Computed values

crystal, symmetry, case, theory, result
hexagonal Ru₂TiSn intermetallic, "P6₃/mmc, hexagonal", -, r2SCAN+rVV10, magnetic moment 0.00 μ_B/atom
tetragonal V₂Mo intermetallic, "I4/mmm, tetragonal", (110) surface plane, DFT-r2SCAN, electron work function 4.75 eV
orthorhombic strontium lanthanum oxide Sr₂LaO₃, "Immm, orthorhombic", -, DFT-r2SCAN, bulk modulus K 106 GPa
rhombohedral Ba₇HfB₆O₁₈, "R3̄, rhombohedral", -, DFT-r2SCAN, ρ 5.14 g cm⁻³; energy relative to competing phases -16 meV/atom; cohesive energy 6.50 eV atom⁻¹
orthorhombic indium molybdenum oxide InMoO₄, "Cmmm, orthorhombic", -, r2SCAN+U, ρ 6.31 g cm⁻³; energy relative to competing phases 8 meV/atom
GaNbO4, I41md, -, DFT-PBEsol, computed band-gap energy 1.88 eV
Ge4S5, P-3m1, -, r2SCAN+rVV10, volume 19.5 Å3/atom
hexagonal barium nitride Ba₃N, "P6₃/mcm, hexagonal", -, r2SCAN+rVV10, volume 44.8 Å3/atom
monoclinic K₄Cu₃O₅B, "P2₁/m, monoclinic", temperature: 300, r2SCAN+U, "relative weight of four-phonon processes in the scattering of heat-conducting phonons at 300 K (r2SCAN+U Boltzmann transport) 28.4 %; Λ_50 (r2SCAN+U phonon BTE, 300 K) 12.4 nm"
MgGeS2, P-3m1, -, HSE06+D3, magnetic moment 0.00 μ_B/atom
rhombohedral lanthanum bismuth sulfide La₃BiS₆, "R3̄, rhombohedral", -, "a model fitted to full electron-phonon transport (PBEsol, on bands fitted to HSE06's, with spin-orbit coupling)", "peak directionally averaged thermoelectric power factor for holes, predicted by a model fit to full matrix elements 3.5 μW/(cm K²)"
monoclinic gadolinium lutetium oxide GdLu₃O₆, "Pm, monoclinic", -, DFT-r2SCAN, shear modulus G 74 GPa; Young's modulus of elasticity 194 GPa